Calculated properties

DFT (LDA) gives a neutral vacancy on the oxygen sublattice (VO) (next to 2 Cu) in Ag3Cu5O4 in Cm (24-atom cell) a theoretical widest gap near the Fermi level of 0.567 eV and a theoretical gap between filled and empty levels of 0.567 eV.